Simulation summary

r2SCAN meta-GGA gives Cu₂MnSiS₄ (space group I-42m) a mn* parallel to the (001) plane of 4.3 m_e and a c-axis electron effective mass of 10 m_e.
r2SCAN meta-GGA predicts that CdAlBO₄ (space group I-4) has a mn* parallel to the (001) plane of 0.45 m_e and a c-axis electron effective mass of 0.46 m_e.
r2SCAN+rVV10 gives C₈H₁₃ClN₄O₃ (space group C2) an effective electron mass at 11° to the a direction of 10 m_e and a me* along b of 39 m_e.
r2SCAN+rVV10 predicts that InPO₃ (space group P-42₁c) has a mn* parallel to the (001) plane of 0.90 m_e and a c-axis electron effective mass of 0.53 m_e.
r2SCAN meta-GGA gives CsGaMo₂O₈ (space group P-3m1) a mn* parallel to the (001) plane of 3.2 m_e and a c-axis electron effective mass of 14 m_e.
r2SCAN+rVV10 gives CH₆GeI₃N₃ (space group P2₁/c) an effective electron mass at 5° to the a direction of 0.75 m_e, a conduction-band effective mass at 5° from the normal to the (001) plane of 1.1 m_e and a me* along b of 8.4 m_e.
r2SCAN meta-GGA gives CsNpWO₆ (space group Imma) an electron effective mass along [100] of 1.0 m_e, a c-axis electron effective mass of 1.2 m_e and a me* along b of 2.2 m_e.
r2SCAN meta-GGA gives NaLi₂IrCl₆ (space group R3) a mn* parallel to the (001) plane of 6.1 m_e and a c-axis electron effective mass of 4.0 m_e.
r2SCAN+rVV10 gives SrLaCuSe₃ (space group P2₁/m) a me* along b of 0.37 m_e, an effective electron mass at 2° to the a direction of 0.42 m_e and a conduction-band effective mass at 2° from the normal to the (001) plane of 3.8 m_e.
r2SCAN+rVV10 gives PrNdGeI₂ (space group P3m1) a mn* parallel to the (001) plane of 0.21 m_e and a c-axis electron effective mass of 1.2 m_e.
r2SCAN+rVV10 predicts that K₂NaScBi₂ (space group Ibam) has a c-axis electron effective mass of 1.0 m_e, a me* along b of 3.0 m_e and an electron effective mass along [100] of 3.9 m_e.
r2SCAN+U+rVV10 predicts that NaMn₅Br₁₂ (space group C2/m) has a me* along b of 24 m_e and a me* at 3° from [101] of 32 m_e.